Calculated properties

1. GaAl2As3 in Imm2: GGA-PBEsol theoretical lowest direct band-gap energy E_dir 1.363 eV
2. Ba2O6TiZr in Amm2, #38, +1.5% biaxial strain in the (001) plane: GGA-PBEsol largest Ba–ligand distance in the first coordination shell 3.027 Å, εzz (z normal to the (001) plane) -0.982 %
3. BaSrHf2O6 in I-42m, -1% biaxial strain in the (110) plane: GGA-PBE lattice parameter a 5.856 Å, unit cell dimension c 8.316 Å, crystallographic density Dx 7.897 g/cm3, avg. NN distance rNN 2.211 Å, shortest Hf nearest-neighbour distance 2.076 Å, largest Hf–ligand distance in the first coordination shell 2.112 Å
4. HgS2Zn in R3m, #160, +3% biaxial strain in the (0001) plane: PET-OMat-S (machine-learned potential) mean atomic volume 24.4 Å3/atom